| compound | symmetry | case | functional | remark | result |
|---|---|---|---|---|---|
| CaMgGe | F-43m | - | r2SCAN | - | C44 25.37 GPa; Hill-averaged Poisson ratio 0.217; isotropic aggregate VP 5.458 km/s; S-wave velocity of the polycrystalline material 3.282 km/s; θD from the mean sound velocity 365.6 K |
| In3AlP3As | Amm2, No. 38 | at 1 gigapascals | PBE | - | volume 20.4 A^3/atom |
| indium(II) sulfide | - | two-dimensional (2D) nanosheet | PBEsol | - | reciprocal of the direction-averaged inverse hole effective mass 3.629 m₀ |
| MgCdZnO3 | P3m1, No. 156 | +3% uniaxial deformation along [0001] | PBE | without LO-TO splitting | highest phonon wavenumber at q = 0 (without LO–TO splitting) 549 cm-1 |
| YOBr | - | sheet | PBEsol | - | CBM depth below vacuum 2.53 eV |
| Nb4VN5 | P-6m2 | - | LDA | - | formation enthalpy -1.54 eV/atom |
| In2B2P3As | Pmm2, No. 25 | under biaxial strain of +1.5% in the (100) plane | PET-OMat-S (machine-learned potential) | - | strain energy 2.552 meV atom⁻¹; average in-plane normal stress (+ tensile, − compressive) 1.463 GPa |
| Zn4S2SeTe | P3m1, No. 156 | - | SevenNet-0+D3(BJ) (machine-learned potential) | - | bulk modulus B 66 GPa |